DFT results

Task: estimate the HSE12 result for a slab model of the (10-10) surface of Zn3NiZr2 (thickness ≈ 9 Å, indices referred to the ordered cell, Li substituted for the outermost Zn).
Answer: calculated band gap 0.00 eV

Q: What does PET-OMAD-S (machine-learned potential) give for PdPtZrMg (#216)?
A: The Voigt–Reuss–Hill shear modulus is 37.94 GPa, the Hill-averaged Young's modulus is 104.4 GPa, the C11 is 171.2 GPa, the C12 is 125.7 GPa, the C44 is 53.44 GPa and the Poisson's ratio (Hill) is 0.376.

Task: estimate the r2SCAN result for AuPd (#12).
Answer: lattice parameter along the a axis 9.423 Å, b-axis length 2.854 Å and lattice parameter c 4.895 Å

Q: What does rVV10 give for ZrTa2MoS8 (Pmm2) (remark: doubtful: two programs disagree under rVV10)?
A: The magnetic moment per atom is 0.08 Bohr magnetons per atom.

Task: estimate the HISS+SOC result for the PbSrSe2(110) surface (#123) (t_film = 18.4 Å).
Answer: calculated band gap 0.99 eV

Task: estimate the LDA result for the Pb5S2SeTe2(010) surface (#44) (t_film = 6.2 Å).
Answer: calculated min. direct gap 1.186 eV

Q: What does HSE06 give for the (001) surface of InGaAl2O6 (C2/c) (5.2 Å film)?
A: The ionization potential (IP) is 7.68 eV.

Q: What does HSE06 give for an O atom occupying a S lattice site (OS) (5-fold site) in PdNa2S2 (#36) (on 1 of 20 sublattice sites)?
A: The calculated largest eigenvalue gap in the neighborhood of the Fermi level is 2.095 eV and the calculated highest occupied to lowest unoccupied eigenvalue gap is 2.095 eV.

Task: estimate the r2SCAN+D3(BJ) result for a free-standing 2D crystal of RhInBr6 (#5) (1-layer).
Answer: average electron effective mass 2.78 m₀

Q: What does HSE06 give for a neutral O-site vacancy (VO) (site 2 of 3) in Cr3Ca2O8 (#12) (calculated in a cell of 26 atoms)?
A: The electronic density of states near the Fermi level (within about 0.4 eV) is 0.064 states/eV per atom, the degree of spin polarisation around E_F is 100 %, the total spin magnetic moment of the cell is 14 μ_B and the largest single-site spin moment (m_max) is 2.210 μ_B.

Q: What does r2SCAN give for the BiSrBaF2(100) surface (#107) (t_film = 4.1 Å) (remark: doubtful)?
A: The electronic density of states near the Fermi level (within about 0.2 eV) is 0.414 states/eV per atom.

Q: What does CAM-B3LYP give for a Zn atom occupying a Na lattice site (ZnNa) in OsNaKCl6 (#149) (on 1 of 6 sublattice sites) (remark: doubtful)?
A: The calculated largest eigenvalue gap in the neighborhood of the Fermi level is 1.798 eV.

Task: estimate the PBEsol+D3(BJ) result for the (001) surface of rock-salt KBr (Fm-3m) (13.1 Å film).
Answer: E_surf 0.30 J/m2

Task: estimate the r2SCAN result for a Zr atom occupying a Bi lattice site (ZrBi) in BiCa2AsO6 (#36) (on 1 of 4 sublattice sites).
Answer: energy of substitution -4.69 eV

Task: estimate the PBEsol+SOC result for GaInCo6Sc4 (#164) (remark: doubtful).
Answer: magnetic moment per atom 0.12 Bohr magnetons per atom

Q: What does r2SCAN-L give for a sheet of RhNi3Se8 (P-3m1) (2 layers)?
A: The electronic density of states near the Fermi level (within about 0.2 eV) is 0.332 states/eV per atom.